DFT results

α-cristobalite SiO2(101) with 4.9 single silanols per nm², band of the antisymmetric C-H stretch of CH3 bonded to C (12 modes per cell) at the reacting site after the step O-H* + Hf(OiPr)4 → O-Hf(OiPr)3* + iPrOH, 1.6 nm² cell by PBEsol (remark: not checked against measurements; another conformer than in r2SCAN+rVV10; the product may have lower forms; rough, from few k-points) => infrared intensity (per cell, summed over both in-plane directions) 160 km/mol
pristine Mo(110), band of the torsion of CH3 bonded to C (3 modes per cell) at the reacting site after the step SiH3(NiPr2) → SiH3* + NiPr2*, simulation cell of 1.1 nm² by PBEsol (remark: not checked against measurements; the product may have lower forms) => infrared intensity (per cell, field normal to the surface) 0.1 km/mol
amorphous InGaZnO4 slab bearing 6.9 OH per square nanometer of surface, band of the bend of OH bonded to Ga and In (the lower in wavenumber of 2 such; one mode per cell) at the reacting site after the step O-Si(SiCl3)Cl2* + H2O → O-Si(SiCl3)Cl(OH)* + HCl (earlier: Si2Cl6 binds at O-H and loses Cl as HCl; SiCl3 = trichlorosilyl), simulation cell of 1.2 nm² by rev-vdW-DF2 (remark: not checked against measurements; one small patch, and a learned potential made the glass; the product may have lower forms) => infrared intensity (per cell, field normal to the surface) 24 km/mol
hydroxylated α-Al2O3(0001) surface with 15.3 bridging OH groups per nm², band of the bend of OH bonded to two Al (the highest in wavenumber of 4 such; one mode per cell) at the reacting site after the step O-H* + Si(nPr)Cl3 → O-Si(nPr)Cl2* + HCl, simulation cell of 1.4 nm² by r²SCAN+rVV10 (remark: not checked against measurements; the product may have lower forms) => infrared intensity (per cell, field normal to the surface) 2.1 km/mol
otherwise hydrogen-terminated Si(111) surface, band of the bend of SiH bonded to three Si (2 modes per cell) at the reacting site after the step Si2H6(g) → Si2H5* + H* (at two neighbouring top atoms (bare Si and bare Si)), simulation cell of 1.2 nm² by PBEsol (remark: not checked against measurements; the product may have lower forms) => infrared intensity (per cell, field normal to the surface) 0.2 km/mol
β-Si3N4(0001) with 6.0 NH2/nm² and 6.0 NH/nm², band of the antisymmetric N-H stretch of NH2 bonded to Hf (the higher in wavenumber of 2 such; one mode per cell) at the reacting site after the step N-H* + N-Hf(NH2)3* → (N)2Hf(NH2)2* + NH3 (earlier: HfCl4 binds at N-H and loses Cl as HCl, then NH3 replaces the grafted group's Cl with NH2, releasing HCl (three times)), simulation cell of 1.5 nm² by PBEsol (remark: not checked against measurements; the product may have lower forms) => infrared intensity (per cell, field normal to the surface) 0.4 km/mol